We ran AM05 on intermetallic La$_3$FeRu$_2$Co$_6$ (C2/m, monoclinic) and found that its magnetic moment per atom is 0.69 μ_B/atom.
When intermetallic FeNi$_3$Al$_4$ (P4/mmm, tetragonal) is calculated with PET-OMAD-S (machine-learned potential) (remark: without LO-TO splitting), the highest-frequency Γ mode without LO–TO splitting is 390 cm^-1.
When CsMgAuSe2 (P2/c) is calculated with PBEsol (remark: doubtful: it relaxed to a cell whose proportions differ from the given one's by over 8%; without LO-TO splitting), the highest-frequency Γ mode without LO–TO splitting is 327 cm^-1.
When Ga$_2$STe$_2$ (Imm2, orthorhombic) is calculated with LDA, the calculated bandgap is 1.31 eV.
We ran PBEsol on the cesium zinc arsenide CsZnAs (C2/m, monoclinic) and found that its Hill-averaged shear modulus G$_H$ is 10.75 GPa, its E$_{VRH}$ is 27.59 GPa, its ν$_{VRH}$ is 0.284, its polycrystalline P-wave velocity is 2.730 km s⁻¹ and its polycrystalline shear wave velocity is 1.500 km s⁻¹.
When Zn$_5$S$_3$SeTe (Imm2, orthorhombic) is calculated with LDA, the electron effective mass m* is 0.13 m_0.
We ran rMS-RPBEl on TiV$_3$CN$_3$ (Pm$\bar{3}$m, cubic) and found that its average DOS within approximately ±0.2 eV of the Fermi level is 0.681 states/eV per atom.
When Hg$_2$Cd$_2$SeTe$_3$ (Fmm2, orthorhombic) is calculated with evGW0@r2SCAN, the calculated E$_g$ (direct) is 0.479 eV.
We ran LDA on intermetallic Nb$_3$Mo (Fm$\bar{3}$m, cubic) and found that its average DOS within approximately ±0.2 eV of the Fermi level is 0.994 states/eV per atom and its average band velocity magnitude at E$_F$ is 6.121 10⁵ m/s.
We ran r²SCAN on TiCuZnIn (Pmmm) and found that its average volume per atom is 15.9 Å³/atom.
When Ca2Cu2SiGe (P-6m2) is calculated with PBEsol, the lowest Γ-point phonon frequency excluding acoustic modes (imaginary reported as negative) is 88.19 cm^-1.
We ran PBEsol on Ti$_4$SbN$_2$S (P$\bar{6}$m2, hexagonal) and found that its average volume per atom is 12.9 Å³/atom.